First-principles data

| formula | symmetry | system | method | remark | swap energy ΔE_swap for two nearby atoms [eV] |
|---|---|---|---|---|---|
| hexagonal LaAuGe | P6₃mc | Au–Ge exchange defect, charge: 0 | r2SCAN meta-GGA | - | 0.79 |
| Mg3V2O8 | Cmce | Mg and V on each other's sites, charge: 0 | r2SCAN meta-GGA | - | 4.84 |
| marcasite-type ruthenium diantimonide | Pnnm | Ru–Sb exchange defect, charge: 0 | r2SCAN meta-GGA | - | 5.20 |
| theta-Al2O3 | C2/m | Al and O on each other's sites, charge: 0 | r2SCAN meta-GGA | ends as another defect, in which an exchanged atom lies far from the site that it was given | 13.49 |
| rhombohedral CdGaAsS | R3m | Cd–Ga exchange defect, charge: 0 | r2SCAN meta-GGA | - | 0.76 |
| tetragonal Si₃C | P4̄m2 | C–Si exchange defect, charge: 0 | r2SCAN meta-GGA | - | -1.43 |
| Ge8Se7S | P-1 | S and Se on each other's sites, charge: 0 | r2SCAN+rVV10 | - | 0.00 |
| tetragonal RbYbSb | P4/nmm | Rb–Yb exchange defect, charge: 0 | r2SCAN+rVV10 | - | 2.37 |
| monoclinic RhRuS₄ | P2₁/c | Rh–Ru exchange defect, charge: 0 | r2SCAN meta-GGA | - | 0.08 |
| tetragonal HoFe₄Al₈ | I4/mmm | Al–Fe exchange defect, charge: 0 | r2SCAN meta-GGA | - | 0.69 |
| ZrVGe | I4/mmm | V and Zr on each other's sites, charge: 0 | r2SCAN meta-GGA | - | 1.87 |
| Ruddlesden-Popper Ca₄Ti₃O₁₀ | - | Ca–Ti exchange defect, charge: 0 | r2SCAN meta-GGA | - | 2.29 |
| Fe2Pd7 | Fmmm | Fe and Pd on each other's sites, charge: 0 | r2SCAN meta-GGA | - | 0.30 |
| Zr4Zn2N | Fd-3m | Zn and Zr on each other's sites, charge: 0 | r2SCAN meta-GGA | - | 1.00 |
| clinoenstatite-type magnesium metagermanate | - | Ge–Mg exchange defect, charge: 0 | r2SCAN meta-GGA | - | 2.24 |
| orthorhombic RhPO₄ (rhodium orthophosphate) | Imma | O–P exchange defect, charge: 0 | r2SCAN meta-GGA | ends as another defect, in which an exchanged atom lies far from the site that it was given | 7.01 |
| α-divanadium pentoxide | Pmmn | oxygen–vanadium anti-site defect pair, charge: 0 | r2SCAN+rVV10 | ends as another defect, in which an exchanged atom lies far from the site that it was given | 5.60 |
| tetragonal Hf₂Au | I4/mmm | Au–Hf exchange defect, charge: 0 | r2SCAN meta-GGA | - | 2.91 |
| Sc2O2S | P63/mmc | O and S on each other's sites, charge: 0 | r2SCAN meta-GGA | - | 3.56 |
| wurtzite-stannite Cu₂HgGeS₄ | Pmn2₁ | Cu–Hg exchange defect, charge: 0 | r2SCAN meta-GGA | - | 0.35 |
| tetragonal CaLa₂Cu₂O₆ | I4/mmm | Ca–La exchange defect, charge: 0 | r2SCAN meta-GGA | - | 0.61 |
| rhombohedral diantimony triselenide | - | Sb–Se exchange defect, charge: 0 | r2SCAN+rVV10 | - | 1.59 |
| orthorhombic NiGe | Pnma | Ge and Ni on each other's sites, charge: 0 | r2SCAN meta-GGA | - | 2.62 |
| L10 NiPt | - | Ni–Pt exchange defect, charge: 0 | r2SCAN meta-GGA | - | 0.58 |